Formula & Symmetry & Functional & me* along b [m0] & Effective electron mass in the a direction [m0] & me* along c [m0] \\
\hline
Br₇SV₃ & Cm & r2SCAN+U+rVV10 & 7.7 & 7.8 & 25 \\